When Al4GaN2P3 (I-4m2) is calculated with SG4, the heat of formation is -0.6 eV atom⁻¹.
When Sn2ZnCuBa2 (P-6m2) is calculated with PBEsol, the heat of formation is -0.5 eV atom⁻¹.